| crystal | space group | theory | electronic density of states near the Fermi level (within about 0.2 eV) [states/eV per atom] |
|---|---|---|---|
| Ni1 Pd4 Se1 | C2/m | WC | 0.947 |